First-principles data

DFT (r2SCAN) run on Y2MgFeC (P4/mmm) finished: ⟨q_Bader⟩(Y) = 1.42 e, ⟨q_Bader⟩(Mg) = -0.50 e, ⟨q_Bader⟩(Fe) = -0.46 e, ⟨q_Bader⟩(C) = -1.88 e
DFT (r2SCAN) run on YMg4Cu2 (P42/mnm) finished: ρλ along the worst axis = 13.6 ×10⁻¹⁶ Ω m²
DFT (r2SCAN) run on Rb3Y2(BO3)3 (Pna21) finished: effective mass of electrons = 0.52 m0
DFT (r2SCAN) run on AcN2 (C2/c) finished: formation energy from the elements = -0.94 eV per atom
DFT (r2SCAN) run on Ca5VN5 (Pbcm) finished: bulk modulus K = 101 GPa
hybrid DFT (HSE06) run on LiCa2Si3 (Pnnm) finished: theoretical bandgap = 0.00 eV
r2SCAN+U run on Cr3O(PO4)3 (P2_1/m) finished: atomic volume = 12.2 Å³ per atom
r2SCAN+U run on MgMn3F8 (Pm-3m) finished: crystallographic density Dx = 4.23 g/cm3